[DFT-r2SCAN] Ba3Ag3In2 (Cmcm, orthorhombic): product of resistivity and electron mean free path along the least favourable axis = 37.8 ×10⁻¹⁶ Ω m²